crystal; symmetry; functional; remark; result
Hf-Ta-Co compound HfTaCo2; Cmcm; r²SCAN; -; V/N 15 Å³ per atom
Zr6Ga2C; P21/c; r²SCAN; metallic, and in good metals electrons carry most of the heat; "bulk/shear modulus ratio 2.00; speed of longitudinal sound waves 5.23 km/s; transverse speed of sound 2.86 km/s; mean sound velocity v_m 3.19 km/s; Debye temperature (Θ_D) 351 K; amorphous limit of the lattice thermal conductivity 0.83 W m⁻¹ K⁻¹"
barium gold indium germanide (BaAuInGe2); I4mm; r²SCAN; -; bulk resistivity times mean free path along the axis where the product is largest 26.2 ×10⁻¹⁶ Ω m²
rubidium thallium arsenide (Rb2TlAs); P21/m; r²SCAN+rVV10; -; m_e* 0.49 m_0
Na3LiHf2Se6; C2/m; HSE; -; theoretical energy gap 2.2 eV
calcium magnesium antimonide (Ca2MgSb2); Cmc21; r²SCAN+rVV10; -; theoretical energy gap 0.8 eV
Ba2OS; Pnma; r²SCAN+rVV10; -; "barium 5p occupation number per atom 6.0; normalized first moment of the occupied Ba 5p projected density of states about the VBM -11.19 eV; oxygen 2p occupation number per atom 5.4; normalized first moment of the occupied O 2p projected density of states about the VBM -0.85 eV; sulfur 3p occupation number per atom 5.4; normalized first moment of the occupied S 3p projected density of states about the VBM -0.75 eV"
Ca3MgSc3Te8; R-3m; r²SCAN+rVV10; -; V/N 30 Å³ per atom